Calculated properties

When NiPtO₃ (space group R3c, rhombohedral) (temperature: 300) is calculated with HSE06 (remark: without scattering by spins), the κL along the highest-κL direction (BTE, HSE06, 300 K) is 50.48 W/m·K, the HSE06-BTE average κ_lat at 300 K with no isotope scattering is 45.93 W/m·K, the κ_lat (a axis, 300 K, HSE06 BTE) is 42.70 W/m·K, the bb component of the lattice thermal conductivity tensor at 300 K (BTE with HSE06 force constants) is 42.70 W/m·K and the HSE06 κph(300 K) along the crystallographic c axis from the Peierls–Boltzmann equation is 50.48 W/m·K. We ran HSE06 on HgAsP (space group P41212) and found that its average volume per atom is 25.3 Å³/atom.